DFT results

Within PET-MAD-S 1.6 (machine-learned potential), the Al$_{Ga}$ defect in intermetallic Pt$_2$AgGa [P4/mmm] (on 1 of 8 sublattice sites) is found to have a substitution energy of -1.03 eV.
The Au$_{Nb}$ defect (5-fold site) in γ-Nb$_4$N$_3$ (on 1 of 20 sublattice sites) was studied in HSE, where its substitution energy equals 3.98 eV.
The Tl$_{In}$ defect in intermetallic Y$_5$InGa$_2$ [Fmmm] (on 1 of 4 sublattice sites) was studied in MS-B86bl (remark: doubtful: it includes the strain energy of another functional's geometry), where its substitution energy equals 0.04 eV.
Within HSE, the Co$_{Si}$ defect (site 3 of 4) in Ge1 Si3 [P$\bar{4}$m2] (on 1 of 24 sublattice sites) (remark: doubtful: it includes the strain energy of another functional's geometry) is found to have a substitution energy of 1.98 eV.
P substituting for Se (site 3 of 4) in NbSn4S6Se4 [P3m1] (1 in 12) was studied in r²SCAN (remark: doubtful: it includes the strain energy of another functional's geometry), where its substitution energy equals 1.94 eV.
Within r²SCAN, the P$_{N}$ defect in strontium rhodium platinum nitride (Sr$_2$RhPtN) [P4/mmm] (on 1 of 6 sublattice sites) is found to have a substitution energy of 1.18 eV.
Within r²SCAN, the Ge$_{Al}$ defect in strontium aluminum telluride (SrAl$_2$Te$_4$) [Cccm] (on 1 of 8 sublattice sites) is found to have a substitution energy of 1.80 eV.
The Na$_{Ca}$ defect in ilmenite-type calcium stannate (on 1 of 8 sublattice sites) was studied in AM05 (remark: doubtful: it includes the strain energy of another functional's geometry), where its substitution energy equals 5.00 eV.
The Si$_{As}$ defect in magnesium zinc tin arsenide (MgZnSn$_2$As$_4$) [I$\bar{4}$] (on 1 of 16 sublattice sites) was studied in GGA-PBEsol, where its substitution energy equals 1.43 eV.
Cu substituting for Pt in PtCoO2 [R-3m] (1 in 7) was studied in HSE (remark: doubtful: it includes the strain energy of another functional's geometry), where its substitution energy equals 0.32 eV.
Within rev-vdW-DF2, the Zn$_{Ag}$ defect in silver mercury selenide (Ag$_2$HgSe$_2$) [P$\bar{1}$] (on 1 of 14 sublattice sites) (remark: doubtful: it includes the strain energy of another functional's geometry) is found to have a substitution energy of 0.04 eV.
Within r2SCAN+D3(BJ), the P$_{S}$ defect (site 3 of 3) in hafnium platinum sulfide (Hf$_2$PtS$_6$) [P$\bar{3}$m1] (on 1 of 24 sublattice sites) is found to have a substitution energy of 2.98 eV.
The Cl$_{Te}$ defect in Th3P4-type La$_3$Te$_4$ (on 1 of 16 sublattice sites) was studied in r²SCAN, where its substitution energy equals -0.51 eV.
Within GGA-PBEsol, Ga substituting for Si in PtSi2 [Pnnm] (1 in 16) is found to have a substitution energy of 0.29 eV.
Within HSE, N substituting for S in Pb2SnSTe2 [P-3m1] (1 in 4) (remark: doubtful: it includes the strain energy of another functional's geometry) is found to have a substitution energy of 3.64 eV.
The Pt$_{Cu}$ defect (site 1 of 3) in intermetallic Mg$_2$HfCu$_9$ [R$\bar{3}$m] (on 1 of 36 sublattice sites) was studied in HSE, where its substitution energy equals -1.34 eV.